crystal; case; theory; remark; density of states within about 0.4 eV of the Fermi energy [states/eV per atom]; spin polarisation in the vicinity of the Fermi level [%]
TiCl3; Pb on the Ti site (Pb_{Ti}) in a sheet, Pb doping level: 25%; DFT-LDA; doubtful; 0.506; 75.55